Simulation summary

crystal & symmetry & case & theory & formation enthalpy [eV] \\
\hline
WZr$_{3}$N$_{6}$ & Cmc2$_{1}$ & neutral Zr vacancy (V$_{Zr}$) (site 2 of 2), 40 atoms per supercell, pure elements as reference & GGA-PBEsol & 7.7 \\